DFT results

Compound & Space group & Case & Theory & Substitution energy [eV] \\
\hline
TiPtO4 & I41md & P substituting for O (next to 2 Pt and 1 Ti), 1 in 24 & r2SCAN+D3(BJ)-ATM & 3.69 \\
monoclinic Ca$_{2}$ScBiO$_{6}$ & P2$_{1}$/c & arsenic replacing bismuth (AsBi), 1 in 4 & r2SCAN+D3(BJ) & -1.42 \\
tetragonal BaSr$_{3}$Sb$_{2}$O & I4mm & fluorine replacing oxygen (FO), 1 in 5 & SevenNet-l3i5 (machine-learned potential) & -0.22 \\
monoclinic TiSi$_{4}$C$_{5}$ & Cm & phosphorus replacing silicon (PSi) (site 4 of 4), 1 in 12 & MACE-MPA-0 (machine-learned potential) & 0.49 \\